Formula & Symmetry & System & Method & Remark & γ_surf [J/m2] \\
\hline
LuScO3 & Pnma & (100) surface, 8.4 Å film & SevenNet-0 (machine-learned potential) & - & 1.3 \\
Au4Cu3 & I4/mmm & (100) surface, 5.8 Å film & DFT-HSE06 & doubtful: it includes the strain energy of another functional's geometry & 1.0 \\
LuCuO3(100) & Pnma & 6.1 Å thick film & DFT-r2SCAN & - & 1.2 \\
LaZnNiGe2 & I-4m2 & (100) surface, 4.1 Å film & DFT-HSE06 & doubtful: it includes the strain energy of another functional's geometry & 1.3 \\